MgCp2 adsorbed on amorphous HfO2 with 6.7 F per nm², molecular adsorbate, areal density 0.84 nm⁻²
functional: rev-vdW-DF2//r²SCAN+rVV10
remark: not checked against measurements; partly dissociated, with a bond stretched by over 18%; one small patch, and a learned potential made the glass; the surface is metastable, as it has a lower form; a bond of the surface opens
adsorption energy (negative if bound): -1.18 eV

splitting of surface-bound Ta(CH3)(NH2)Cl2 into surface-bound Ta(CH3)Cl2 and NH2 on the nitrogen-terminated (10-11) face of the epsilon phase of TaN
functional: rev-vdW-DF2
remark: this method missed its lab check
activation barrier from the adsorbed reactant: 0.81 eV

amorphous mixed oxide of indium, gallium and zinc in the atomic proportions 1:4:1, O atom (bonded to 2 Ga and 1 Zn; 3.33 Å from the defect) at an O vacancy (charge +2; the missing O was bonded to 2 Ga and 1 Zn; nearest metals Ga at 1.6 Å, Ga at 2.4 Å, Zn at 2.7 Å, Ga at 3.0 Å and Ga at 3.5 Å)
functional: LAK on r²SCAN geometries
remark: such values missed their lab check; a learned potential made the glass; includes a lasting rearrangement of the glass
quadrupole coupling C_Q of ¹⁷O: 3.78 MHz

SiO2 film on Si3N4, O vacancy (charge -1; spin moment 1 μB; 0.3 Å into the amorphous Si3N4 from the interface; nearest its centre are Si at 1.3 Å, Si at 1.5 Å and O at 2.1 Å) in a stack
functional: PBEsol on HSE06 geometries
remark: atoms' shifts narrowly missed their lab check; one small model of the interface; the carrier is trapped on other atoms nearby
initial-state N 1s binding-energy shift caused by the defect (one atom 2.7 Å from the defect's centre): -0.31 eV
initial-state N 1s binding-energy shift caused by the defect (one atom 2.8 Å from the defect's centre): -0.53 eV
initial-state O 1s binding-energy shift caused by the defect (one atom 3.1 Å from the defect's centre): -0.38 eV
initial-state N 1s binding-energy shift caused by the defect (one atom 3.2 Å from the defect's centre): -1.32 eV
initial-state Si 2p binding-energy shift caused by the defect (one atom 3.4 Å from the defect's centre, the lower in value of 2 sorts there): -1.67 eV
initial-state Si 2p binding-energy shift caused by the defect (one atom 3.4 Å from the defect's centre, the higher in value of 2 sorts there): -0.47 eV